[r²SCAN+rVV10] Pnnm RuSb2(110) on P63/mmc MoTe2(0001): work of separation per unit area = 0.290 J/m2, shortest interatomic distance across the interface = 3.41 Å, interface dipole (ID) = 0.0682 eV
[r²SCAN+rVV10] calcium ferrite-type SrIn₂O₄ (001)/tetragonal Ga₂AsP (100) [zincblende (110)] interface: work of separation per unit area = 1.15 J/m2, shortest interatomic distance across the interface = 1.66 Å, interface dipole (ID) = -0.750 eV